DFT results

polar o-phase (Pca21) ZrO2(001) with IrAl(110) top and bottom contacts shorted together, 8-cation-layer monodomain film, abrupt interfaces, CsCl-type IrAl electrodes strained to match, cubic fluorite as the polarization reference by TASK on r²SCAN+rVV10 geometries (remark: not checked against measurements) -> out-of-plane electric field in the film (negative if it opposes the polarization) 2.3 MV/cm
hydroxylated bixbyite Y2O3(111) surface with 3.1 bridging OH/nm², band of the bend of OH bonded to three Y (the lower in wavenumber of 2 such; one mode per cell) at the reacting site before the step O-H* + SiMe3(NMe2) → O-SiMe3* + HNMe2, 1.9 nm² supercell by r²SCAN+rVV10 (remark: such values missed their lab check in r2SCAN+rVV10) -> harmonic wavenumber 495 cm-1, harmonic wavenumber with D in place of H 359 cm-1